[PBE] NbTiPb2O6 [P4/mmm]: volumetric mass density = 8.261 g/cm3, nearest-neighbor distance averaged over all atoms = 2.156 angstrom, cell length a = 4.031 angstrom, unit-cell edge length c = 8.057 angstrom, average distance from the Pb site to its 12 nearest neighbors = 2.852 angstrom
[PET-OMAD-S (machine-learned potential)] WGeSi [Cmcm], uniaxial strain ε = +1.6% along [100]: mean atomic volume = 14.3 A^3/atom
[LDA] Ga7N3As3Sb [R3m]: mean atomic volume = 17.9 A^3/atom
[rev-vdW-DF2] Ti2NbN3 [Immm], +2.25% biaxial strain in the (001) plane, other dimensions held: DOS within ~0.2 eV of EF = 0.456 states/eV per atom
[PBE] NbVO4 [Cmmm]: mean atomic volume = 11.2 A^3/atom
[r2SCAN+D3(BJ)] ordered Ta0.25Nb0.75S2 [P-6m2] (remark: doubtful): DOS within ~0.4 eV of EF = 0.641 states/eV per atom
[WC] ordered Cd0.5Hg0.5Br2, isolated sheet: formation energy from the elements = -0.87 eV per atom
[r2SCAN] Hf2CaSr2O7 [I4mm] (remark: doubtful: it includes the strain energy of another functional's geometry): formation energy from the elements = -3.58 eV per atom
[PBEsol] TaLuS2Se2, isolated sheet, under an in-plane biaxial strain of +0.5%: nearest-neighbor distance averaged over all atoms = 2.514 angstrom, geometric thickness (center to center of the outermost atoms) = 3.040 angstrom, minimum first-shell distance around Se = 2.570 angstrom, maximum distance from Se to its first-shell neighbors = 2.774 angstrom
[PBE] Ni3Ir3GeSi2 [P-6], -0.75% (0001) biaxial strain: cell length a = 5.963 angstrom, unit-cell edge length c = 3.725 angstrom, volumetric mass density = 12.76 g/cm3, nearest-neighbor distance averaged over all atoms = 2.337 angstrom, minimum first-shell distance around Ir = 2.415 angstrom, maximum distance from Ir to its first-shell neighbors = 2.979 angstrom
[PBEsol] NbC [P63/mmc] (remark: without LO-TO splitting): maximum zone-center phonon frequency (no LO-TO splitting) = 608 cm^-1
[PBE+D2] VMo3Se8 [Pmm2], [001], [010] shear strain component = +4.5%: calculated energy band gap = 0.00 eV